Simulation summary

We ran DFT-LDA on a (001) slab of Mg₆SiSn₂ in No. 71 (t_film = 21.0 Å) (remark: doubtful: it includes the strain energy of another functional's geometry) and found that its surface energy is 0.74 J/m2.

When a (110) film of ScPdSb (thickness ≈ 9 Å, indices referred to the ordered cell) is calculated with HSE06 hybrid DFT, the ionization potential (IP) is 3.89 eV.

We ran optB88-vdW on HfZrO4 in I41/a (remark: doubtful) and found that its harmonic mean of the directional hole effective masses is 1.565 m0.

When W substituting for Mo (WMo) (site 2 of 4) in Mo₄SSe₇ in No. 156 (sublattice concentration 1/12) is calculated with r²SCAN+D3(BJ), the energy of substitution is 0.40 eV.